Computed values

[r2SCAN meta-GGA] intermetallic Mg2Au5Al [#55]: states at the Fermi level per eV per atom of its element (Au 5d) = 0.063, states at the Fermi level per eV per atom of its element (Al 3p) = 0.34
[r2SCAN meta-GGA] intermetallic Pd3Pt4In [#12]: states at the Fermi level per eV per atom of its element (Pd 4d) = 1.08, states at the Fermi level per eV per atom of its element (Pt 5d) = 1.18, states at the Fermi level per eV per atom of its element (In 5s) = 0.048, states at the Fermi level per eV per atom of its element (In 5p) = 0.18
[r2SCAN meta-GGA] calcium nickel silicide (Ca3Ni4Si4) [#217]: states at the Fermi level per eV per atom of its element (Ca 3d) = 0.40, states at the Fermi level per eV per atom of its element (Ni 3d) = 0.74, states at the Fermi level per eV per atom of its element (Si 3p) = 0.52
[r²SCAN+rVV10] cesium protactinium uranium selenide (Cs2Pa2USe6) [#12]: states at the Fermi level per eV per atom of its element (Pa 6d) = 0.33, states at the Fermi level per eV per atom of its element (Pa 5f) = 0.85, states at the Fermi level per eV per atom of its element (U 6d) = 0.17, states at the Fermi level per eV per atom of its element (U 5f) = 0.12, states at the Fermi level per eV per atom of its element (Se 4p) = 0.025
[r2SCAN meta-GGA] Mg3Ir2In3 [P-62m]: states at the Fermi level per eV per atom of its element (Ir 5d) = 0.45, states at the Fermi level per eV per atom of its element (In 5s) = 0.097, states at the Fermi level per eV per atom of its element (In 5p) = 0.43
[r2SCAN meta-GGA] intermetallic Ca4FeSn8 [#25]: states at the Fermi level per eV per atom of its element (Ca 3d) = 0.42, states at the Fermi level per eV per atom of its element (Fe 3d) = 0.98, states at the Fermi level per eV per atom of its element (Sn 5s) = 0.055, states at the Fermi level per eV per atom of its element (Sn 5p) = 0.47
[r2SCAN meta-GGA] intermetallic Sc2NiPt2 [#71]: states at the Fermi level per eV per atom of its element (Sc 3d) = 0.90, states at the Fermi level per eV per atom of its element (Ni 3d) = 1.25, states at the Fermi level per eV per atom of its element (Pt 5d) = 0.28
[r2SCAN meta-GGA] Cs4NaHg3F12 [Im-3m]: states at the Fermi level per eV per atom of its element (Hg 5d) = 0.61, states at the Fermi level per eV per atom of its element (F 2p) = 0.29
[r2SCAN meta-GGA] Ag8InGa4 [C2/m]: states at the Fermi level per eV per atom of its element (Ag 4d) = 0.063, states at the Fermi level per eV per atom of its element (In 5s) = 0.15, states at the Fermi level per eV per atom of its element (In 5p) = 0.33, states at the Fermi level per eV per atom of its element (Ga 4s) = 0.14, states at the Fermi level per eV per atom of its element (Ga 4p) = 0.45
[r2SCAN meta-GGA] intermetallic Y2CoGa8 [#123]: states at the Fermi level per eV per atom of its element (Y 4d) = 0.36, states at the Fermi level per eV per atom of its element (Co 3d) = 0.65, states at the Fermi level per eV per atom of its element (Ga 4s) = 0.066, states at the Fermi level per eV per atom of its element (Ga 4p) = 0.20
[r²SCAN+rVV10] La4IrTe2S [P2/m]: states at the Fermi level per eV per atom of its element (La 5d) = 1.02, states at the Fermi level per eV per atom of its element (La 4f) = 0.10, states at the Fermi level per eV per atom of its element (Ir 5d) = 0.20, states at the Fermi level per eV per atom of its element (Te 5s) = 0.010, states at the Fermi level per eV per atom of its element (Te 5p) = 0.11, states at the Fermi level per eV per atom of its element (S 3p) = 0.059
[r2SCAN meta-GGA] intermetallic Mn3Fe5 [#65]: states at the Fermi level per eV per atom of its element (Mn 3d) = 0.45, states at the Fermi level per eV per atom of its element (Fe 3d) = 0.59